Y13Lu3O24 (C2, #5) | r²SCAN (remark: signs depend on the cell's orientation) | linear electro-optic coefficient r63: 0.02 pm/V | linear electro-optic coefficient r52: -0.01 pm/V
TiO2-II (Pbcn) | r²SCAN | highest polar LO phonon frequency: 850 1/cm
ZrGeTe (P4/nmm, #129) | r2SCAN with spin–orbit coupling (remark: The undoped crystal's own electrons and holes change the coefficient by 10 μV/K or more up to 10²¹ per cm³ at 300 K, up to 10²¹ at 600 K and up to 10²¹ at 900 K, and the second set's often at heavier doping and lower temperature too. Those values, of which some even have their sign reversed, hang on the overlap, and on giving electrons and holes the same relaxation time. r2SCAN can close a real gap. HSE06 gives these bands no gap) | a-axis electrical conductivity per relaxation time σ/τ of the undoped material at room temperature: 330 ×10¹⁸ per Ω m s | a-axis electrical conductivity per relaxation time σ/τ of the undoped material at 600 K: 320 ×10¹⁸ per Ω m s | a-axis electrical conductivity per relaxation time σ/τ of the undoped material at 900 K: 320 ×10¹⁸ per Ω m s | undoped electrical conductivity over relaxation time along the c axis at room temperature: 28 ×10¹⁸ per Ω m s | undoped electrical conductivity over relaxation time along the c axis at 600 K: 28 ×10¹⁸ per Ω m s | undoped electrical conductivity over relaxation time along the c axis at 900 K: 28 ×10¹⁸ per Ω m s
Ga8As7N (F-43m, #216), at 600 K | r²SCAN | cubic anharmonic force as a percentage of the harmonic force at classical thermal displacements: 23 | percentage contribution of four-phonon processes to the scattering of heat-carrying phonons: 16 | coherences' conductivity κC as a percentage of total lattice thermal conductivity: 5
V2CuO6 (C2/c, #15) | r²SCAN | lattice vibrational free energy at 50 K: 73 meV atom⁻¹ | lattice vibrational free energy at 100 K: 71 meV atom⁻¹ | lattice vibrational free energy at 200 K: 61 meV atom⁻¹ | lattice vibrational free energy at 298 K: 44 meV atom⁻¹ | lattice vibrational free energy at 600 K: -44 meV atom⁻¹ | lattice vibrational free energy at 1000 K: -214 meV atom⁻¹
hexagonal SmPO4 | r²SCAN | maximum longitudinal piezoelectric stress coefficient: 0.00 C/m2 | maximum longitudinal piezoelectric coefficient d33*: 0.0 pC/N | largest shear component of the piezoelectric strain tensor: 0.9 pC/N | hydrostatic d coefficient magnitude: 0.0 pC/N | highest longitudinal piezoelectric coefficient g: 0.0 mV m/N | square of the maximum thickness-mode electromechanical coupling factor: 0.0 %
hexagonal GaInO3, electrons in the conduction band | r2SCAN with spin–orbit coupling | Seebeck coefficient S at T = 600 K and doping concentration 1e+18 cm⁻³: -393 μV/K | Seebeck coefficient S at T = 600 K and doping concentration 1e+19 cm⁻³: -203 μV/K | Seebeck coefficient S at T = 600 K and doping concentration 1e+20 cm⁻³: -68 μV/K
Bi2SrBa2 (Cmc2_1, #36), electrons in the conduction band | HSE06 with spin–orbit coupling | max. power factor/τ (T = 300 K): 3.6 ×10¹⁰ W/(m K² s) | max. power factor/τ (T = 600 K): 9.6 ×10¹⁰ W/(m K² s) | max. power factor/τ (T = 900 K): 16 ×10¹⁰ W/(m K² s)